When gaseous V(N(CH3)2)3(HCOO) is calculated with ωB97X-D3(BJ), the molecular dipole moment is 1.71 D.
When gaseous BeCl2 (from the crystal with space group I41/acd, 16 formula units per primitive cell) is calculated with rev-vdW-DF2, the molecular dipole moment is 0.00 D and the lowest normal-mode frequency (harmonic) is 234 cm⁻¹.